Simulation summary

[r²SCAN+rVV10] RbNbO3 in P4mm: magnetic moment = 0.00 μB per atom
[r2SCAN meta-GGA] TaRe2B in I-4: magnetic moment = 0.00 μB per atom
[HSEsol] BeGe2Si3As2 in P-4m2: magnetic moment = 0.00 μB per atom
[r2SCAN meta-GGA] K2AuP in Cmcm: magnetic moment = 0.00 μB per atom